First-principles data

crystal, symmetry, case, theory, result
cubic ZIS, -, face: (1 1 1), r2SCAN+rVV10, Wulff-shape surface energy Σγ_hkl A_hkl/ΣA_hkl 0.67 J/m²; particle flatness (Wulff model) 1; elongation of the crystal's equilibrium form 1; ECS sphericity 0.98; formation energy ΔEf for a 5 nm crystallite -0.729 eV per atom; A({111})/A_total from the Wulff construction 0.0 %
rubidium magnesium tin oxide Rb2MgSnO4, I-4, (112) surface, r²SCAN, γ_surf 0.74 J/m²
hafnium indium carbide Hf3In2C2, R-3m, (0001) surface, r²SCAN, γ_surf 0.59 J/m²
(10-10)-oriented δ1-molybdenum mononitride surface, -, -, the study of adsorption in HSE06 (starting from r2SCAN's structures), CO adsorption energy (HSE06) -1.61 eV
Rb2TlPt3Ir3B7N7Te12, P3, -, r2SCAN+rVV10, layer exfoliation energy 29.7 meV/Å^2
SrSn2Bi intermetallic, P4/mmm, (101) surface, r2SCAN+rVV10, γ_surf 0.57 J/m²
Ni5As5Te3, C2/m, -, r²SCAN, crystal density 6.66 g/cm^3; decomposition energy (negative if stable) 113 meV per atom; cohesive energy (E_coh) 3.57 eV per atom; total DOS at the Fermi energy 0.45 per eV per atom
Na2Ba4(O2)5, C2/m, (20-3) surface, r²SCAN, γ_surf 0.34 J/m²
Eu4Hf13N21, C2/m, -, r²SCAN, crystal density 10.99 g/cm^3; decomposition energy (negative if stable) 9 meV per atom; cohesive energy (E_coh) 6.87 eV per atom; total DOS at the Fermi energy 0.35 per eV per atom
calcium palladium boride Ca2Pd6B, Fm-3m, (331) surface, r²SCAN, γ_surf 1.47 J/m²
copper cadmium vanadium oxide Cu5CdV2O12, Pn-3, (111) surface, r²SCAN, γ_surf 0.90 J/m²
(110)-oriented Ca3Zn3Te2O12 surface, Ia-3d, -, r²SCAN, γ_surf 1.32 J/m²
cesium lead oxide CsPb3O6, Cmcm, (001) surface, r²SCAN, work function Φ 2.25 eV
SrPbMo2O8, I-4, (001) surface, r2SCAN+rVV10, γ_surf 0.58 J/m²
calcium yttrium titanium oxide Ca3Y2Ti3O12, Ia-3d, -, HSE, theoretical Eg 5.67 eV
yttrium scandium platinum antimonide YSc3Pt4Sb4, P-43m, -, r2SCAN+rVV10, shear modulus 60 GPa; elastic modulus (E) 155 GPa